* Cd₄HgSeTe₄ (100) surface (Imm2, no. 44), t_film = 9.1 Å: HSE12 calculated band-gap energy 2.21 eV
* SrCuS₂ (001) surface (Cmcm, no. 63), t_film = 4.5 Å: GGA-PBEsol EA 4.60 eV
* MgNi₄P₂ (P4₂/mnm, no. 136): HSE06 hybrid DFT (remark: doubtful: it relaxed to a cell whose proportions differ from the given one's by over 8%) DOS within ~0.4 eV of EF 0.387 states/eV per atom
* Ni₅Ge₂ (Cccm, no. 66), neutral V_Ge defect, 28-site supercell, μ_Ni at the Ni-rich limit: DFT-LDA (remark: doubtful: it includes the strain energy of another functional's geometry) energy of formation 2.05 eV